At the HSE06 level, the sodium lithium selenide Na2LiSe3 (P1) shows a calculated energy band gap of 1.21 eV.

According to r2SCAN, the chromium nickel boride CrNi3B4 (Pmc2_1) has a formation energy of -0.26 eV/atom.

At the r2SCAN+rVV10 level, CsTi2O3N (P-1) shows a formation energy of -2.67 eV/atom.

According to r2SCAN, Ca3Au intermetallic (Pnma) has a ρ_calc of 4.00 g/cm³, a formation energy with respect to competing phases of 1 meV/atom, a cohesive energy of the solid of 2.92 eV/atom and an electronic density of states at the Fermi level N(EF) of 0.87 per eV per atom.

According to HSEsol, Ba2SnBr3Cl3 (P212121) has a calculated energy band gap of 4.38 eV.

According to HSE06, Li2SiN2 (Ibam) has a total magnetic moment per atom of 0.00 Bohr magnetons per atom.

At the r2SCAN level, NaCu6As2Se (Cm) shows an atomic volume of 17.2 Å3/atom.

At the PBE level, IrSn2 intermetallic (Fm-3m) shows a G of 31 GPa and an elastic modulus of 85 GPa.